DFT results

CeZnSn (#194) by DFT-r2SCAN -> heat of formation -0.69 eV atom⁻¹